Simulation summary

With PBEsol on rescaled r2SCAN geometries, we obtain for Br bound to the Si vacancy in RhSi [Pnma] (Br coordinated by 6 Rh and 4 Si) (remark: not checked against measurements; the lowest interstitial has a host atom off its site, which may take a high barrier to reach; the small cell strains the interstitial, raising its energy) an interstitial Br–vacancy binding energy without zero-point correction (positive = attractive) of 5.56 eV and a trapping energy of interstitial bromine at the vacancy (positive if trapping is favourable, including r2SCAN zero-point energy) of 5.56 eV.

With PBEsol on rescaled r2SCAN geometries, we obtain for Br bound to the Au vacancy in AuAl$_2$ [Fm-3m] (Br at a site neighboring 8 Al) (remark: not checked against measurements; the lowest interstitial has a host atom off its site, which may take a high barrier to reach; in the undisturbed crystal it would dissolve less, bind to vacancies much more strongly and perhaps move faster) an interstitial Br–vacancy binding energy without zero-point correction (positive = attractive) of 2.87 eV and a trapping energy of interstitial bromine at the vacancy (positive if trapping is favourable, including r2SCAN zero-point energy) of 2.88 eV.

Calculations on Br bound to the Al vacancy in RuAl [Pm-3m] (Br coordinated by 8 Ru and 6 Al) with PBEsol on rescaled r2SCAN geometries (remark: not checked against measurements; the small cell strains the interstitial, raising its energy; the lone vacancy reconstructs, with one Ru atom moved from its own site to a site of Al) yield an interstitial Br–vacancy binding energy without zero-point correction (positive = attractive) of 6.73 eV and a trapping energy of interstitial bromine at the vacancy (positive if trapping is favourable, including r2SCAN zero-point energy) of 6.75 eV.

Calculations on the Br–vacancy complex in Pt [Fm-3m] (Br at a site neighboring 12 Pt) with r2SCAN (remark: not checked against measurements; run without spin, though r2SCAN would give the crystal moments; the small cell strains the interstitial, raising its energy) yield an interstitial Br–vacancy binding energy without zero-point correction (positive = attractive) of 4.47 eV and an interstitial Br–vacancy binding energy including zero-point energy (positive = attractive) of 4.50 eV.

With RPBE on rescaled r2SCAN geometries, we obtain for Br bound to the Co vacancy in CoAl [Pm-3m] (Br coordinated by 8 Al and 6 Co) (remark: not checked against measurements; run without spin, though r2SCAN would give the crystal moments; the small cell strains the interstitial, raising its energy) an interstitial Br–vacancy binding energy without zero-point correction (positive = attractive) of 4.75 eV and a trapping energy of interstitial bromine at the vacancy (positive if trapping is favourable, including r2SCAN zero-point energy) of 4.78 eV.